| Formula | Symmetry | Theory | Result |
|---|---|---|---|
| Zr6CrSb2 | P-62m | r²SCAN | Sb 5p electron count per atom (filled states) 3.7; centroid of the occupied Sb 5p PDOS (E_F = 0) -3.54 eV |
| Fe2Cr(PO4)3 | R-3c | r2SCAN+U | maximum local spin magnetic moment μ_spin within a sphere 3.97 μB; avg. spin splitting (VBM − 1 eV to VBM) 0.014 eV; average spin splitting within 1 eV above the conduction band minimum 0.003 eV; energy of the lowest competing magnetic order relative to the lowest altermagnetic order 1.1 meV per magnetic atom |
| LiLa2CrO6 | P-1 | HSE | largest sphere-integrated Cr moment magnitude 0.78 μB |
| Ni4Pt3 | Immm | r²SCAN | ratio of absorption cross-section to particle volume for a small sphere suspended in water at wavelengths of 400 to 700 nm 13 μm²/μm³; ratio of absorption cross-section to particle volume for a small sphere suspended in water at wavelengths of 700 to 1350 nm 3.1 μm²/μm³ |